Calculated properties

According to PBEsol, Ta2Co3Ru (R-3m) has a DOS within ~0.4 eV of E_F of 1.387 states/eV per atom, a spin polarization around the Fermi energy of -2.51 % and a largest atomic spin magnetic moment of 0.136 Bohr magnetons.
At the TASK level, Ni9Al2Ga (P4/mmm) shows a DOS within ~0.4 eV of E_F of 0.674 states/eV per atom, a spin polarization around the Fermi energy of -60.90 % and a largest atomic spin magnetic moment of 0.350 Bohr magnetons.
At the MGGAC level, a thin (101)-oriented layer of NbIr (about 9 Å thick, with Mn for the outermost Nb) shows a net magnetization of 0.88 Bohr magnetons per atom.
At the r²SCAN level, the point defect Se_Ge in Ge2N2O (Cm) (1 in 12) shows an energy of substitution of 4.99 eV.
According to PET-OMat-S (machine-learned potential), Ge5Sb3 (Pm-3m) has a bulk elastic modulus of 44 GPa.
According to optB88-vdW, HfTiMo2N2 (Pm) has a DOS within ~0.4 eV of E_F of 0.474 states/eV per atom.
According to PET-MAD-S 1.6 (machine-learned potential), Br substituting for Te (next to 3 K, 1 Sc and 2 Y) in K2YScTe4 (P2/m) (1 in 16) has an energy of substitution of -0.60 eV.
At the r²SCAN level, the point defect Na_Zr (site 3 of 3) in ScZr5Ru4 (P4/mmm) (1 in 20) shows a unit-cell edge length a of 3.275 Å, a unit-cell parameter c of 17.23 Å, an average distance from the impurity site to the 8 nearest atoms of 2.907 Å and a relative change in mean atomic volume of -0.049 %.
According to MACE-MPA-0 (machine-learned potential), the neutral point defect V_Mg (site 2 of 5) in CaMg14Hf (P4/mmm) (32-atom cell, from the pure elements) has a defect formation energy of 0.87 eV.
At the PBEsol level, the (110) facet of V3SiC (Cmcm) (5.8 Å film) shows a work function of 3.75 eV.
At the r²SCAN level, a neutral O interstitial in Ca3Cu2O5 (Immm) (50-atom cell) shows a DOS within ~0.4 eV of E_F of 0.199 states/eV per atom.
According to vdW-DF-C09, the (100) facet of Mg3ZnO4 (Imm2) (3.5 Å film) has an ionization potential (IP) of 5.16 eV.
According to HSE06, the neutral point defect V_Cu in RuCo2CuAl4 (R-3m) (32-atom cell, from the pure elements) (remark: doubtful: it includes the strain energy of another functional's geometry) has a defect formation energy of 0.16 eV.
At the EAM (force field) level, Ta14MoW (Cmmm) shows a bulk elastic modulus of 201 GPa.
According to PBEsol+DMFT, Ruddlesden–Popper Sr3V2O7 has a largest lasting magnetic moment of any d shell in the paramagnetic regime of 0.426 Bohr magnetons and a largest equal-time local magnetic moment of any d shell of 1.574 Bohr magnetons.
According to r²SCAN, Cd substituting for Mg in SrMg4Y3 (P4/mmm) (1 in 16) has a DOS within ~0.4 eV of E_F of 0.910 states/eV per atom.